Crystal & Space group & Theory & Compression modulus [GPa] \\
\hline
MgCd2Zn3Se6 & P3m1, no. 156 & DFT-PBEsol & 56 \\
K3Ta2PO9 & P-3m1, no. 164 & MACE-MPA-0 (machine-learned potential) & 186 \\
SrPdCd & P-6m2, no. 187 & SevenNet-l3i5 (machine-learned potential) & 38 \\
TiCuGa2 & P4/mmm & DFT-PBEsol & 132 \\